First-principles data

When substitutional Cd on the In site (CdIn) in LaZnIn [P6_3mc, No. 186] (sublattice concentration 1/8) is calculated with vdW-DF2 (remark: doubtful: it includes the strain energy of another functional's geometry), the substitution energy is 0.37 eV.